Calculated properties

Compound	Space group	Theory	Result
Bi₅ZnSr₂	I4mm, no. 107	r2SCAN+rVV10	magnitude of C_Q(Zn) 15.0 MHz; highest zero-field quadrupole resonance frequency of the Zn nuclei 4.50 MHz
Ta4ZnGeC2	P-6m2	DFT-r2SCAN	5d-projected local density of states at the Fermi level per eV per tantalum atom 0.61; 3d-projected local density of states at the Fermi level per eV per zinc atom 0.020; 4s-projected local density of states at the Fermi level per eV per germanium atom 0.008; 4p-projected local density of states at the Fermi level per eV per germanium atom 0.47; 2p-projected local density of states at the Fermi level per eV per carbon atom 0.053